Calculated properties

ωB97M-V/SMD//B3LYP-D4 with no outer waters run on aqueous [Cu(HO2)(H2O)4]⁺, square pyramidal, doublet, ligand bound by 1 O, protonated at O; ligand, in any protonation state: peroxide finished: highest occupied orbital eigenvalue ε_H = -9.658 eV, orbital energy of the possibly diffuse LUMO = -0.655 eV, solvation energy from a continuum solvent model = -367.0 kJ/mol, μ (center-of-mass origin) = 11.50 D
ωB97M-V/SMD//B3LYP-D4 with no outer waters run on aqueous [CrF3(H2O)]⁻, square planar, quintet finished: highest occupied orbital eigenvalue ε_H = -8.141 eV, orbital energy of the possibly diffuse LUMO = 0.481 eV, solvation energy from a continuum solvent model = -333.6 kJ/mol, μ (center-of-mass origin) = 9.99 D
ωB97M-V/SMD//B3LYP-D4 with no outer waters run on Sb(HO₂)₃(OH)₃⁻ (aq), octahedral, singlet, ligand bound by 3 O, protonated at O ×3; ligand, in any protonation state: peroxide finished: highest occupied orbital eigenvalue ε_H = -9.716 eV, orbital energy of the possibly diffuse LUMO = 0.276 eV, solvation energy from a continuum solvent model = -283.0 kJ/mol, μ (center-of-mass origin) = 5.65 D
ωB97M-V/SMD//B3LYP-D4 with no outer waters run on aqueous [VOF3(H2O)]⁻, distorted trigonal bipyramidal, doublet finished: highest occupied orbital eigenvalue ε_H = -9.103 eV, orbital energy of the possibly diffuse LUMO = 0.794 eV, solvation energy from a continuum solvent model = -308.6 kJ/mol, μ (center-of-mass origin) = 9.08 D
ωB97M-V/SMD//B3LYP-D4 with no outer waters run on aqueous [Sn(H2O)5]²⁺, roughly square pyramidal, singlet finished: highest occupied orbital eigenvalue ε_H = -10.221 eV, orbital energy of the possibly diffuse LUMO = 0.489 eV, solvation energy from a continuum solvent model = -917.5 kJ/mol, μ (center-of-mass origin) = 5.11 D
ωB97M-V/SMD//B3LYP-D4 with no outer waters run on aqueous [PbCl₂(H₂O)] complex, trigonal-pyramidal geometry, singlet state finished: highest occupied orbital eigenvalue ε_H = -9.562 eV, orbital energy of the possibly diffuse LUMO = 0.513 eV, solvation energy from a continuum solvent model = -146.4 kJ/mol, electric dipole moment (μ) = 13.11 D
ωB97M-V/SMD//B3LYP-D4 with no outer waters run on Mn(OH)₃(H₂O)⁻ (aq), distorted tetrahedral, sextet finished: highest occupied orbital eigenvalue ε_H = -8.273 eV, orbital energy of the possibly diffuse LUMO = 0.679 eV, solvation energy from a continuum solvent model = -362.8 kJ/mol, μ (center-of-mass origin) = 9.13 D
ωB97M-V/SMD//B3LYP-D4 with no outer waters run on aqueous [Ti(C₉H₆NO)(OH)₃(H₂O)] complex, distorted octahedral, singlet, ligand bound by 1 phenolic O and 1 ring N; ligand, in any protonation state: 8-hydroxyquinolinate finished: highest occupied orbital eigenvalue ε_H = -8.073 eV, orbital energy of the possibly diffuse LUMO = -0.061 eV, solvation energy from a continuum solvent model = -112.2 kJ/mol, electric dipole moment (μ) = 10.00 D
ωB97M-V/SMD//B3LYP-D4 with no outer waters run on [Co(C₂H₈N₂)(H₂O)₄]³⁺ dissolved in water, octahedral, singlet, ligand bound by 2 amine N; ligand, in any protonation state: ethylenediamine finished: highest occupied orbital eigenvalue ε_H = -12.278 eV, orbital energy of the possibly diffuse LUMO = -0.971 eV, solvation energy from a continuum solvent model = -1903.2 kJ/mol, μ (center-of-mass origin) = 2.85 D
ωB97M-V/SMD//B3LYP-D4 with no outer waters run on [Co(H₂NSO₃)(H₂O)₅]⁺ in aqueous solution, octahedral, quartet, ligand bound by 1 amide N; ligand, in any protonation state: sulfamate finished: highest occupied orbital eigenvalue ε_H = -10.423 eV, orbital energy of the possibly diffuse LUMO = 0.426 eV, solvation energy from a continuum solvent model = -459.6 kJ/mol, μ (center-of-mass origin) = 24.90 D
ωB97M-V/SMD//B3LYP-D4 with no outer waters run on aqueous [Ge(HO2)3(OH)3]²⁻, octahedral, singlet, ligand bound by 3 O, protonated at O ×3; ligand, in any protonation state: peroxide finished: highest occupied orbital eigenvalue ε_H = -8.914 eV, orbital energy of the possibly diffuse LUMO = 0.962 eV, solvation energy from a continuum solvent model = -856.4 kJ/mol, μ (center-of-mass origin) = 4.30 D
ωB97M-V/SMD//B3LYP-D4 with no outer waters run on aqueous [Ag(C3H4N2)(OH)], linear, singlet, ligand bound by 1 ring N, protonated at ring N; ligand, in any protonation state: imidazole finished: highest occupied orbital eigenvalue ε_H = -9.249 eV, orbital energy of the possibly diffuse LUMO = 0.822 eV, solvation energy from a continuum solvent model = -105.2 kJ/mol, electric dipole moment (μ) = 14.81 D